{"compound": "rhombohedral CO2", "space_group": "#166", "method": "HSE06+D3", "remark": "doubtful: two programs disagree under rVV10", "a-axis lattice constant [Å]": 5.410, "lattice constant c [Å]": 5.482}
{"compound": "hexagonal GeTiZr", "space_group": "#189", "system": "at 15 GPa", "method": "DFT-r2SCAN", "a-axis lattice constant [Å]": 7.112, "lattice constant c [Å]": 3.479, "crystal density [g/cc]": 6.921, "mean nearest-neighbour (NN) spacing [Å]": 2.659, "shortest Zr–neighbor distance in the first coordination shell [Å]": 2.579, "maximum distance from Zr to its first-shell neighbors [Å]": 2.635}
{"compound": "rhombohedral C4F6", "space_group": "#166", "method": "HSE06+D3", "a-axis lattice constant [Å]": 7.756, "lattice constant c [Å]": 8.025, "crystal density [g/cc]": 1.931, "mean nearest-neighbour (NN) spacing [Å]": 1.312, "shortest F–neighbor distance in the first coordination shell [Å]": 1.342, "maximum distance from F to its first-shell neighbors [Å]": 1.342}
{"compound": "ScBiS3", "space_group": "R3c", "system": "+1% biaxial strain in the (0001) plane", "method": "DFT-HSE06", "a-axis lattice constant [Å]": 6.895, "lattice constant c [Å]": 17.66, "crystal density [g/cc]": 4.798, "mean nearest-neighbour (NN) spacing [Å]": 2.600, "shortest Bi–neighbor distance in the first coordination shell [Å]": 2.729, "maximum distance from Bi to its first-shell neighbors [Å]": 2.913}